Computed values

| Compound | System | Functional | Remark | CBM depth below vacuum [eV] |
|---|---|---|---|---|
| Sn2GeSe6 | sheet, +0.5% biaxial strain in its plane | r2SCAN | - | 5.51 |
| Au2BrI | sheet | MS2 | doubtful | 5.10 |
| As2Se3 | sheet, under an in-plane biaxial strain of -1.2% | HSE06@PBE | - | 4.05 |
| AlSe | sheet | HSE06@PBE | - | 3.56 |
| Sb2S3 | sheet, uniaxial strain of +1.6% parallel to the shortest primitive vector, no Poisson relaxation | TPSS | - | 4.20 |
| SnZnSe2 (tin zinc selenide) | sheet | PBEsol | doubtful | 4.02 |
| GeSb2Te4 | sheet, +2% uniaxial strain along a shortest lattice vector | PBEsol | doubtful | 4.87 |
| ScAlCl6 | sheet | HSE06 | - | 3.61 |
| TaReS2Se2 | sheet | LDA | doubtful | 4.79 |
| WMoS3Se | sheet, -2% in-plane uniaxial strain perpendicular to the shortest lattice vector | HISS | doubtful | 4.12 |
| CdSnSeTe | sheet, +2% biaxial strain in its plane | WC | doubtful | 4.66 |
| Hf4ZrSe10 (hafnium zirconium selenide) | sheet, under an in-plane biaxial strain of +3% | HSE06 | - | 4.74 |
| TiSn3Se8 | sheet, -0.75% uniaxial strain in its plane, at right angles to a shortest lattice vector | HSE06 | - | 5.66 |
| Sb2SeS2 | sheet | PBEsol+D3(BJ) | - | 4.36 |
| Ge2Bi2Te5 | sheet | PBEsol | - | 4.17 |
| HfO2 (hafnium oxide) | sheet | HSE06@PBE | - | 2.29 |
| Sb4SSeTe4 | sheet, +1% uniaxial strain along the shortest lattice vector | PBEsol | doubtful | 4.16 |
| AgF (silver fluoride) | sheet, under an in-plane biaxial strain of -2% | LAK | - | 4.80 |
| Ge2SeTe | sheet, -1.5% biaxial strain in its plane | PBEsol | doubtful | 3.55 |
| Ga4TeSeS2 | sheet, -0.75% uniaxial strain along the shortest lattice vector | PBEsol | doubtful | 4.00 |
| LaI3 | sheet | HSE06 | - | 3.51 |
| InGaSSe | sheet, under an in-plane biaxial strain of -0.75% | PBEsol | - | 3.62 |
| AgSb2BiSe6 | sheet | AM05 | doubtful | 4.95 |
| PtSeTe | sheet | r2SCAN | - | 4.91 |
| CdSn5O6 (cadmium tin oxide) | sheet, under an in-plane biaxial strain of +0.8% | LDA | doubtful | 3.57 |
| Pt3S2Te2Se2 | sheet, under an in-plane biaxial strain of +1% | PBEsol | - | 4.36 |
| NbSe2Cl2 | sheet, +1% in-plane uniaxial strain perpendicular to the shortest lattice vector | HSE06 | - | 3.78 |
| GeBiSbTe4 | sheet | HSE06 | doubtful | 4.80 |
| Bi2O2ClBr | sheet, under an in-plane biaxial strain of -1% | PBEsol | doubtful | 4.63 |
| Ge2Bi2Se5 | sheet | HSE06 | - | 4.80 |
| SnGeSe4 | sheet | r2SCAN | - | 5.60 |
| Ga2Si2P3Br3 | sheet | PBEsol | doubtful | 3.94 |